Simulation summary

## CeNiAl₃Si (space group Cm)
OFR2 results
remark: doubtful: it includes the strain energy of another functional's geometry
energy of mixing from CeNiAl4 and CeNiSi4 in the Cmcm structure: -14.49 meV/atom